Simulation summary

We ran RPBE//rev-vdW-DF2 on Ti(NH$_2$)Br$_3$* → Ti(NH)Br$_3$* + H* on N/Ti-terminated TiN(100) (remark: this method puts whole depositions too far uphill) and found that its reaction energy with each species adsorbed separately is 0.76 eV.
When the aqueous conversion of [Ce(C6H4O2)(H2O)7]⁺ (tricapped trigonal prismatic, doublet, ligand bound by 2 phenolic O) to [Ce(C6H4O2)(H2O)7]⁺ (dodecahedral, doublet, ligand bound by 1 phenolic O) (ligand, in any protonation state: catecholate) is calculated with r²SCAN-D4/SMD//B3LYP-D4 with no outer waters (remark: not checked against measurements; Ce's f orbital was held fixed, which can move it by several kJ/mol), the ΔG°(25 °C) is 13.0 kJ mol⁻¹.